{"formula": "bare Mo(110)", "case": "surface Mo atom (bonded to 10 Mo, and to Ti of the adsorbate; level with the adsorbate-free surface's top heavy atom) beside the adsorbed product of the step TiCl3* → TiCl2* + Cl* (earlier: TiCl4 dissociates at its bond to Cl), coverage 0.89 per nm²", "xc": "PBEsol ΔSCF on r²SCAN+rVV10 geometries", "remark": "its lab check passed, but had no case like this; the product may have lower forms", "BE(Mo 3d5/2) relative to the Fermi edge with single-line experimental calibration [eV]": 227.46, "Mo 3d5/2 CLS relative to the substrate component [eV]": -0.44}